Computed values

| Compound | Space group | Case | measured | Functional | Remark | Total magnetic moment per atom [μ_B/atom] |
|---|---|---|---|---|---|---|
| Br3F3V2 | - | 2D sheet | - | DFT (PBE) | - | 0.50 |
| L11 CuNi | - | (11-20)-oriented surface, 6.2 Å slab | - | DFT (PBEsol) | doubtful | 0.00 |
| L10 FeNi | P4/mmm | - | Fe0.5Ni0.5 (alloy, Fm-3m): saturation moment per atom 1.56 μB (single crystal, 300 K, disordered, volume magnetization) | DFT (LDA) | - | 1.66 |
| Co3Pd2 | - | (001) film, about 8 Å thick ({210} on the underlying cubic axes), with Ni for the outermost Pd | - | LDA (VWN) | - | 1.28 |
| NbO4Ti | I-4m2 | (100)-oriented surface, 5.9 Å slab | - | DFT (PBE) | - | 0.06 |
| Co5Nb3Ni3 | Cm | - | - | DFT (r2SCAN) | - | 0.39 |
| Al | - | (111)-oriented film, ~12 Å thick, outermost Al replaced by Ti | - | DFT (LDA) | - | 0.41 |
| FeI4Ni | P21/m | 2D sheet, 1-layer slab | - | DFT (r2SCAN) | - | 1.00 |
| CeFeSi | P4/nmm | (100)-oriented surface, 4.0 Å slab | - | DFT (PBE) | - | 0.03 |
| O2V(R) | - | (001)-oriented surface, 7.1 Å slab | - | DFT (r2SCAN) | - | 0.20 |
| NiGaS2Br2 | Pmm2 | sheet, 1 layer | - | DFT (r2SCAN) | doubtful | 0.02 |
| MnBi | P63/mmc | (11-20) surface, 4.3 Å film | - | DFT (LDA) | - | 1.74 |
| CuO | - | (101)-oriented film, ~8 Å thick, outermost O replaced by Se | - | DFT (r2SCAN) | - | 0.10 |
| Fe2PdPt | Pmmm | (110)-oriented surface, 8.7 Å slab | - | DFT (PBE) | - | 1.68 |
| bcc Fe | - | (001)-oriented surface, 8.4 Å slab | - | optB88-vdW | - | 2.47 |
| Hf2CrN3 | P-3m1 | (10-10) surface, 5.5 Å film | - | DFT (PBE) | - | 0.15 |